Simulation summary

NiCo2Te4 (space group I41/amd) by r²SCAN+rVV10 => DOS near E_F (about ±0.4 eV) 0.416 states/eV per atom